With DFT (r2SCAN), we obtain for the (001) surface of NpNCl [P4/nmm] an energy of adsorption of OH using the density functional chosen for this attempt of 0.07 eV.